Simulation summary

## CuV9 (Cmmm)
SCAN results
density of states within about 0.2 eV of the Fermi level: 1.376 states/eV per atom

## Ni4CoFe3 (P4/mmm)
SCAN results
density of states within about 0.2 eV of the Fermi level: 0.613 states/eV per atom
spin polarisation near the Fermi level: -54.10 %
largest spin moment on one atom: 2.840 μB

## NiScNS (P4/mmm)
r²SCAN results
volume: 12.9 Å³/atom

## MoAg (R-3m)
rSCAN results
volume: 16.2 Å³/atom

## SnSi2O6 (C222), (001) in-plane biaxial strain of -2.4%
r²SCAN results
volume: 15.9 Å³/atom

## CoTa2 (I4/mcm), (110) in-plane biaxial strain of -2%
r²SCAN results
energy relative to the unstrained cell: 12.78 meV/atom
mean in-plane stress, positive in tension: -6.728 GPa

## Ti2Cr2C3 (R-3m)
PBEsol results
volume: 10.0 Å³/atom

## CdCuPdLa (R3m)
WC results
density of states within about 0.2 eV of the Fermi level: 0.574 states/eV per atom
mean Fermi velocity: 4.988 10⁵ m/s

## CuFeTi2 (P4/mmm)
HSE06 results
volume: 13.5 Å³/atom

## Al2ZnCu3 (Imma)
TM results
remark: doubtful: it includes the strain energy of another functional's geometry
formation energy: -0.17 eV/atom

## LaAuAl (C2/m)
HSEsol results
bulk modulus: 63 GPa

## VNb2S4Te2 (P3m1)
optPBE-vdW results
density of states within about 0.2 eV of the Fermi level: 0.906 states/eV per atom
spin polarisation near the Fermi level: -0.96 %
largest spin moment on one atom: 0.835 μB

## MnP-type MoAs (Pnma), +1.5% uniaxial strain along [010]
r²SCAN results
longest distance from As to its first shell of neighbours: 2.986 Å
mean transverse strain: -0.399 %

## In2GeS (Pmn21), under 6 GPa
LDA results
volume: 19.7 Å³/atom

## Pd2PuSi2 (I4/mmm), (110) in-plane biaxial strain of +2.4%
HSE06 results
remark: doubtful: the result may have an error that comes from the set-up or the analysis
largest spin moment on one atom: 4.810 μB

## RhLiSi2 (P4/nmm)
r²SCAN results
formation energy: -0.42 eV/atom